The Li–Al complex (Li_Ga–Al_Ga) in β-Ga2O3 (charge -2, on the Ga site with 6 O at 1.94 to 2.07 Å) was studied in DFT-r2SCAN (remark: such values missed their lab check, which had only other elements), where its initial-state chemical shift of the gallium 2p binding energy for one atom 2.7 Å from the centre of the defect, referenced to the perfect lattice equals -0.88 eV, its initial-state chemical shift of the gallium 2p binding energy for one atom 2.8 Å from the centre of the defect, referenced to the perfect lattice equals -0.90 eV, its initial-state chemical shift of the gallium 2p binding energy for one atom 4.1 Å from the centre of the defect, referenced to the perfect lattice equals -0.57 eV, its initial-state Ga 2p ΔBE referenced to the defect-free host (1 atom, distance to defect center 4.5 Å, algebraic minimum over 2 nonequivalent sites at that distance) equals -0.94 eV and its initial-state Ga 2p core-level shift (CLS, binding-energy scale) from pristine bulk for one atom in the shell 4.5 Å from the defect center, higher in value of the shell's 2 site classes equals -0.51 eV.